Y3PdAl3 (C2/m) was studied in r2SCAN, where its mean Bader basin volume V_Bader of Y equals 18.1 Å^3, its mean Bader basin volume V_Bader of Pd equals 30.8 Å^3 and its mean Bader basin volume V_Bader of Al equals 25.7 Å^3.
Within r2SCAN, Sr3Pd3Au (C2/m) is found to have a Pd 4d orbital occupancy per atom of 9.7, a DOS-weighted average of E − EF over occupied Pd 4d states of -2.35 eV, an Au 5d orbital occupancy per atom of 9.8 and a DOS-weighted average of E − EF over occupied Au 5d states of -4.57 eV.
Within HSE06, La9Ni5O19 (Fmm2) is found to have a computed electronic band gap of 1.40 eV.
Within r2SCAN+U+rVV10, K3WBr2Cl6 (C2/m) is found to have an abs(m_spin) on W (SOC) of 0.62 μB and a net spin moment with SOC of 0.95 μB per formula unit.